First-principles data

Formula; Space group; Case; Method; Calculated smallest direct gap [eV]
In3GaAlSb5; Imm2; (100) surface, 6.8 Å film; HISS; 1.072